DD-PBE0 on HSE06 geometries run on monoclinic HfO₂, Ti_Hf-V_O complex, charge -2, spin 1, on the O site with 4 Hf at a mean 2.20 Å, about C1 symmetry, nucleus: Hf with 7 O at 2.07 to 2.26 Å, 3.39 Å from the atom with the most spin (remark: hardly checked against measurements for such a metal; the isotropic part lacks core polarization) finished: isotropic hyperfine coupling constant of ¹⁷⁷Hf = 3.79 MHz, ¹⁷⁷Hf anisotropic hyperfine parameter b (A∥ = a + 2b) = -0.12 MHz